1. triclinic C7H7BrN2O (P-1): r2SCAN+D3(BJ) shear modulus (Hill average) 5.24 GPa, Young's modulus (Hill average) 13.90 GPa, Poisson's ratio (Hill average) 0.327
2. HfTiO4 (Pm): MACE-MPA-0 (machine-learned potential) shear modulus (Hill average) 60.78 GPa, Young's modulus (Hill average) 162.9 GPa, Poisson's ratio (Hill average) 0.340, longitudinal speed of sound in a polycrystal 5.723 km/s, transverse speed of sound in a polycrystal 2.819 km/s, elastic Debye temperature 430.2 K
3. ScZrBi (P4/nmm): PET-OMat-S (machine-learned potential) shear modulus (Hill average) 13.76 GPa, Young's modulus (Hill average) 38.73 GPa, elastic constant C11 70.83 GPa, elastic constant C12 68.28 GPa, elastic constant C13 55.45 GPa, elastic constant C33 143.8 GPa
4. tetragonal BaLaTi2O5 (P4/mmm): SevenNet-l3i5 (machine-learned potential) shear modulus (Hill average) 65.42 GPa, Young's modulus (Hill average) 168.3 GPa, elastic constant C11 283.1 GPa, elastic constant C12 136.4 GPa, elastic constant C13 73.17 GPa, elastic constant C33 146.3 GPa
5. trigonal Co2NiCu3 (P3m1): EAM (force field) shear modulus (Hill average) 60.38 GPa, Young's modulus (Hill average) 158.5 GPa, elastic constant C11 242.3 GPa, elastic constant C12 120.5 GPa, elastic constant C13 71.10 GPa, elastic constant C33 261.0 GPa
6. rhombohedral LuAsO3 (R3m): DFT-HSE06 shear modulus (Hill average) 26.04 GPa, Young's modulus (Hill average) 70.59 GPa, Poisson's ratio (Hill average) 0.355, longitudinal speed of sound in a polycrystal 4.426 km/s, transverse speed of sound in a polycrystal 2.096 km/s, elastic Debye temperature 274.7 K
7. orthorhombic YAu4In (Cmmm): PET-OMat-S (machine-learned potential) shear modulus (Hill average) 24.45 GPa, Young's modulus (Hill average) 67.83 GPa, Poisson's ratio (Hill average) 0.387, longitudinal speed of sound in a polycrystal 3.216 km/s, transverse speed of sound in a polycrystal 1.381 km/s, elastic Debye temperature 167.3 K
8. tetragonal In2BiAs (P-4m2): DFT-PBEsol shear modulus (Hill average) 17.43 GPa, Young's modulus (Hill average) 46.19 GPa, elastic constant C11 71.03 GPa, elastic constant C12 25.65 GPa, elastic constant C13 35.44 GPa, elastic constant C33 60.59 GPa